DFT results

Q: What does r2SCAN+rVV10 give for free-standing α-Al2O3 in the corundum structure (R-3c, (10-10) slab, thickness = 12 cation layers) (4.8 × 4.8 × 13.0 Å cell setting, each surface with 2 × (2 N in place of 3 O) per 62 Å² cell) (remark: not checked against measurements)?
A: The percentage change from bulk in the separation of cation layers 1 and 2 (labelled from the surface inwards, mean of upper and lower faces) is -3.0 %, the percentage change from bulk in the separation of cation layers 2 and 3 (labelled from the surface inwards, mean of upper and lower faces) is 4.1 %, the percentage change from bulk in the separation of cation layers 3 and 4 (labelled from the surface inwards, mean of upper and lower faces) is 1.7 %, the percentage change from bulk in the separation of cation layers 4 and 5 (labelled from the surface inwards, mean of upper and lower faces) is -1.0 %, the percentage change from bulk in the separation of cation layers 5 and 6 (labelled from the surface inwards, mean of upper and lower faces) is 0.8 % and the percentage change from bulk in the separation of cation layers 6 and 7 (labelled from the surface inwards, mean of upper and lower faces) is -0.7 %.

Q: What does r2SCAN+rVV10 give for a free-standing Hf0.5Zr0.5O2 slab (parent phase: tetragonal P42/nmc, orientation: (001), cation layers: 6) (orientation referred to a 3.6 Å × 3.6 Å × 5.2 Å cell, cation planes alternately Hf and Zr, 2 surface O per 26 Å² on each face replaced with 2 F apiece) (remark: not checked against measurements; it may have no barrier to the lower form; only metastable)?
A: The percentage change from bulk in the separation of cation layers 1 and 2 (labelled from the surface inwards, mean of upper and lower faces) is 7.1 %, the percentage change from bulk in the separation of cation layers 2 and 3 (labelled from the surface inwards, mean of upper and lower faces) is -1.8 % and the percentage change from bulk in the separation of cation layers 3 and 4 (labelled from the surface inwards, mean of upper and lower faces) is -1.7 %.